formula  space group  functional  near-Fermi-level density of states (DOS, window half-width ≈ 0.4 eV) [states/eV per atom]
ordered Hf<sub>0.5</sub>Zr<sub>0.5</sub>STe  P3m1, trigonal  DFT (LDA)  0.239